First-principles data

At the HSE12 level, tetragonal CsRbSnI$_{6}$ (space group P4/nmm) (remark: doubtful: it includes the strain energy of another functional's geometry) shows an energy relative to the F-43m order of -0.837 meV/atom.